Simulation summary

Nb4TaIr11 [Amm2], short dopant–dopant distance | r2SCAN | shortest Ta–Ta distance 2.890 Å
TaTi9Rh6 [Cm], long dopant–dopant distance | r2SCAN | shortest Ta–Ta distance 5.300 Å
TaIr8Al27 [C2/m], intermediate pair configuration | r2SCAN | shortest Ta–Ta distance 6.293 Å
Sc7TaPt2Pd4Zn2 [Cm], middle pair | r2SCAN | shortest Ta–Ta distance 4.597 Å